DFT results

Q: What does DFT (r2SCAN) give for cubic Cs2LiFe(CN)6 in Fm-3m?
A: The highest pure quadrupole resonance frequency of nitrogen is 3.18 MHz.

Task: estimate the DFT (r2SCAN) result for Ag2CuInSe4 in I-42m.
Answer: highest pure quadrupole resonance frequency of indium 31.8 MHz, EFG tensor eigenvalue Vzz for Se -13.9 ×10²¹ V/m² and ηQ(Se) 0.76